First-principles data

compound	system	functional	remark	result
gaseous AuCl(NH3)⁺	doublet, cation of: amminechlorogold	ωB97X-D3(BJ)	-	Hirshfeld charge on the Au atom 0.42 e; Hirshfeld charge on the Cl atom 0.18 e; Hirshfeld charge on the ammine ligand 0.40 e; Hirshfeld spin population on the Au atom 0.26; Hirshfeld spin population on the Cl atom 0.73; Hirshfeld spin population on the ammine ligand 0.01
gaseous Au(PH3)⁺	singlet, cation of: (phosphine)gold	ωB97X-D3(BJ)	-	Hirshfeld charge on the Au atom 0.49 e; Hirshfeld charge on the phosphine ligand 0.51 e
gaseous AuF3⁻	doublet, anion of: gold trifluoride	ωB97X-D3(BJ)	-	Hirshfeld charge on the Au atom 0.35 e; least positive Hirshfeld charge on one F atom -0.45 e; most positive Hirshfeld charge on one F atom -0.44 e; Hirshfeld spin population on the Au atom 0.64; lowest Hirshfeld spin population on one F atom 0.05; highest Hirshfeld spin population on one F atom 0.26
gaseous Au(N2)	name: (dinitrogen)gold	ωB97X-D3(BJ)	-	Hirshfeld charge on the Au atom 0.00 e; Hirshfeld charge on the dinitrogen ligand 0.00 e; Hirshfeld spin population on the Au atom 0.97; Hirshfeld spin population on the dinitrogen ligand 0.03
gaseous AuMe3	name: trimethylgold	ωB97X-D3(BJ)	-	Hirshfeld charge on the Au atom 0.48 e; least positive Hirshfeld charge on one methyl ligand -0.26 e; most positive Hirshfeld charge on one methyl ligand 0.04 e
gaseous AuMe(NH3)	name: ammine(methyl)gold	ωB97X-D3(BJ)	-	Hirshfeld charge on the Au atom 0.05 e; Hirshfeld charge on the methyl ligand -0.27 e; Hirshfeld charge on the ammine ligand 0.23 e
gaseous AuCl(PMe3)	name: chloro(trimethylphosphine)gold	ωB97X-D3(BJ)	-	Hirshfeld charge on the Au atom 0.10 e; Hirshfeld charge on the Cl atom -0.42 e; Hirshfeld charge on the trimethylphosphine ligand 0.31 e
gaseous AuMe(CO)⁺	doublet, cation of: carbonyl(methyl)gold	ωB97X-D3(BJ)	-	Hirshfeld charge on the Au atom 0.56 e; Hirshfeld charge on the methyl ligand 0.21 e; Hirshfeld charge on the carbonyl ligand 0.23 e; Hirshfeld spin population on the Au atom 0.42; Hirshfeld spin population on the methyl ligand 0.56; Hirshfeld spin population on the carbonyl ligand 0.01
gaseous AuCl(CO)	name: carbonylchlorogold	ωB97X-D3(BJ)	-	Hirshfeld charge on the Au atom 0.28 e; Hirshfeld charge on the Cl atom -0.35 e; Hirshfeld charge on the carbonyl ligand 0.07 e
gaseous AuMe(PF3)	name: methyl(trifluorophosphine)gold	ωB97X-D3(BJ)	-	Hirshfeld charge on the Au atom 0.16 e; Hirshfeld charge on the methyl ligand -0.26 e; Hirshfeld charge on the trifluorophosphine ligand 0.10 e
gaseous AuI	name: gold monoiodide	ωB97X-D3(BJ)	-	Hirshfeld charge on the Au atom 0.22 e; Hirshfeld charge on the I atom -0.22 e
gaseous AuCl(PMe3)⁻	doublet, in loosely held pieces, anion of: chloro(trimethylphosphine)gold	ωB97X-D3(BJ)	the ion is at best metastable	Hirshfeld charge on the Au atom -0.32 e; Hirshfeld charge on the Cl atom -0.50 e; Hirshfeld spin population on the Au atom 0.81; Hirshfeld spin population on the Cl atom 0.15